Rh2Co (P-3m1)
functional: PBEsol
B0: 269 GPa

BeHgZn2S4 (R3m, #160)
functional: MACE-MPA-0 (machine-learned potential)
B0: 65 GPa

Y3Au2Ga (P4/mmm, #123)
functional: PBEsol
B0: 87 GPa

MoMnFeAl (F-43m, #216)
functional: PBEsol
B0: 250 GPa